gas-phase dissociative electron attachment e⁻ + nPrNH2 → NH2CH2CH2 + CH3⁻, parent molecule: propylamine by CCSD(T)//ωB97X-D3(BJ) (remark: not checked against measurements) => thermodynamic threshold energy at 0 K 3.72 eV
gas-phase electron-impact dissociative ionization SiOBr + e⁻ → Br⁺ + SiO + 2e⁻ by r²SCAN-D4//ωB97X-D3(BJ) (remark: not checked against measurements) => thermodynamic threshold energy at 0 K 13.44 eV
F⁻ production by DEA to gas-phase CFCl₂ with CCl₂ as the neutral fragment by ωB97M-V//ωB97X-D3(BJ) (remark: not checked against measurements) => thermodynamic threshold energy at 0 K 0.81 eV
gas-phase ion-pair formation e⁻ + WO2(OMe) → WO2⁻ + OCH3⁺ (rearranged) + e⁻ by r²SCAN-D4//ωB97X-D3(BJ) (remark: not checked against measurements) => thermodynamic threshold energy at 0 K 10.17 eV
F⁻ production by DEA to gas-phase WH₂F with WH₂ as the neutral fragment by r²SCAN-D4//ωB97X-D3(BJ) (remark: not checked against measurements) => thermodynamic threshold energy at 0 K 2.57 eV
NiPr₂⁺ (rearranged structure) + ZnH⁻ ion-pair channel of electron collisions with ZnH(NiPr₂) in the gas phase by ωB97M-V//ωB97X-D3(BJ) (remark: not checked against measurements) => thermodynamic threshold energy at 0 K 7.36 eV
gas-phase dissociative electron attachment e⁻ + SH(OiPr) → SH⁻ + OiPr by B2GP-PLYP-D3(BJ)//ωB97X-D3(BJ) (remark: not checked against measurements) => thermodynamic threshold energy at 0 K 0.37 eV
dissociative ionization of gas-phase NiHCl by electron impact to give NiCl⁺ + H + 2e⁻ by r²SCAN-D4//ωB97X-D3(BJ) (remark: not checked against measurements) => thermodynamic threshold energy at 0 K 11.53 eV
gas-phase dissociative electron attachment e⁻ + SbMe2 → SbMe⁻ + CH3 by r²SCAN-D4//ωB97X-D3(BJ) (remark: not checked against measurements) => thermodynamic threshold energy at 0 K 1.15 eV
gas-phase dissociative electron attachment e⁻ + Ir(hfac)(C2H4)2 → Ir(hfac)(C2H4)⁻ + C2H4, hfac: hexafluoroacetylacetonato by r²SCAN-D4//ωB97X-D3(BJ) (remark: not checked against measurements) => thermodynamic threshold energy at 0 K 0.28 eV
electron-impact ion-pair formation from gas-phase NI₂ giving NI⁺ and I⁻ by CCSD(T)//ωB97X-D3(BJ) (remark: not checked against measurements) => thermodynamic threshold energy at 0 K 7.93 eV
F⁻ production by DEA to gas-phase CF₃I with CF₂I as the neutral fragment by CCSD(T)//ωB97X-D3(BJ) (remark: not checked against measurements) => thermodynamic threshold energy at 0 K 1.78 eV
gas-phase dissociative ionization e⁻ + GaH2Ph → GaHPh⁺ + H + 2 e⁻ by r²SCAN-D4//ωB97X-D3(BJ) (remark: not checked against measurements) => thermodynamic threshold energy at 0 K 9.70 eV
the gas-phase dissociative ionization e⁻ + GeF2(NH2) → GeF2 + NH2⁺ + 2 e⁻ by PBE0-D3(BJ)//ωB97X-D3(BJ) (remark: not checked against measurements) => thermodynamic threshold energy at 0 K 12.51 eV
the gas-phase dissociative ionization e⁻ + TeMe(SMe) → Te(SMe) + CH3⁺ + 2 e⁻ by CCSD(T)//ωB97X-D3(BJ) (remark: not checked against measurements) => thermodynamic threshold energy at 0 K 11.94 eV
the gas-phase dissociative electron attachment e⁻ + SeH(OiPr) → SeH + OiPr⁻ by PBE0-D3(BJ)//ωB97X-D3(BJ) (remark: not checked against measurements) => thermodynamic threshold energy at 0 K 0.48 eV
gas-phase dissociative ionization e⁻ + WCl5(OMe2) → WCl5 + Me2O⁺ + 2 e⁻ by r²SCAN-D4//ωB97X-D3(BJ) (remark: not checked against measurements) => thermodynamic threshold energy at 0 K 10.25 eV
gas-phase dissociative electron attachment e⁻ + Sn(NMe2)4 → Sn(NMe2)3 + NMe2⁻ by r²SCAN-D4//ωB97X-D3(BJ) (remark: not checked against measurements) => thermodynamic threshold energy at 0 K 1.47 eV
the gas-phase dissociative electron attachment e⁻ + PH2Et → PHEt + H⁻ by B2GP-PLYP-D3(BJ)//ωB97X-D3(BJ) (remark: not checked against measurements) => thermodynamic threshold energy at 0 K 2.84 eV
ionizing collision of an electron with a free MoO molecule yielding Mo + O⁺ + 2e by ωB97M-V//ωB97X-D3(BJ) (remark: not checked against measurements) => thermodynamic threshold energy at 0 K 18.95 eV
gas-phase EI fragmentation pathway P(NH₂)₃ + e⁻ → [P(NH₂)₂]⁺ + NH₂ + 2e⁻ by PBE0-D3(BJ)//ωB97X-D3(BJ) (remark: not checked against measurements) => thermodynamic threshold energy at 0 K 9.49 eV
gas-phase ion-pair formation e⁻ + TMDSO → (CH3)2SiHOSiH(CH2)CH3⁺ (rearranged) + H⁻ + e⁻, parent molecule: 1,1,3,3-tetramethyldisiloxane by PBE0-D3(BJ)//ωB97X-D3(BJ) (remark: not checked against measurements) => thermodynamic threshold energy at 0 K 9.09 eV
gas-phase dissociative ionization e⁻ + HfCpH2 → HfCpH + H⁺ + 2 e⁻ by ωB97M-V//ωB97X-D3(BJ) (remark: not checked against measurements; a ground state's spin is unsure; spin-contaminated; a structure keeps a stray imaginary mode) => thermodynamic threshold energy at 0 K 16.56 eV
the gas-phase dissociative ionization e⁻ + GaCl(NH3) → GaCl⁺ + NH3 + 2 e⁻ by B2GP-PLYP-D3(BJ)//ωB97X-D3(BJ) (remark: not checked against measurements) => thermodynamic threshold energy at 0 K 10.23 eV
dissociative ionization of gas-phase MoFCl₂ by electron impact to give MoFCl⁺ + Cl + 2e⁻ by CCSD(T)//ωB97X-D3(BJ) (remark: not checked against measurements) => thermodynamic threshold energy at 0 K 12.73 eV
gas-phase electron-impact dissociative ionization HfCl₄(C₂H₄) + e⁻ → Cl⁺ + HfCl₃(C₂H₄) + 2e⁻ by ωB97M-V//ωB97X-D3(BJ) (remark: not checked against measurements) => thermodynamic threshold energy at 0 K 17.16 eV
the gas-phase dissociative electron attachment e⁻ + GaMe3 → GaMe2⁻ + CH3 by r²SCAN-D4//ωB97X-D3(BJ) (remark: not checked against measurements) => thermodynamic threshold energy at 0 K 2.09 eV
gas-phase dissociative electron attachment e⁻ + Ti(iPr)Cl3 → Ti(iPr)Cl2⁻ (rearranged) + Cl by r²SCAN-D4//ωB97X-D3(BJ) (remark: not checked against measurements) => thermodynamic threshold energy at 0 K 3.25 eV
electron-impact ion-pair formation from gas-phase CH₂FCF₂ giving C₂HF₃⁺ and H⁻, parent molecule: 1,1,2-trifluoroethyl radical by r²SCAN-D4//ωB97X-D3(BJ) (remark: not checked against measurements) => thermodynamic threshold energy at 0 K 10.94 eV
dissociative ionization of gas-phase TeH(CF₃) by electron impact to give Te(CF₃)⁺ + H + 2e⁻ by CCSD(T)//ωB97X-D3(BJ) (remark: not checked against measurements) => thermodynamic threshold energy at 0 K 11.96 eV
gas-phase dissociative ionization e⁻ + Rh(Me-amd)(cod) → Rh(Me-amd)⁺ + cod + 2 e⁻, Me-amd: N,N'-dimethylacetamidinato, cod: 1,5-cyclooctadiene by ωB97M-V//ωB97X-D3(BJ) (remark: not checked against measurements) => thermodynamic threshold energy at 0 K 9.83 eV
electron-impact ion-pair formation from gas-phase VI₃ giving VI₂⁺ and I⁻ by CCSD(T)//ωB97X-D3(BJ) (remark: not checked against measurements; some of this molecule's thresholds have a large triples correction; spin-contaminated) => thermodynamic threshold energy at 0 K 7.68 eV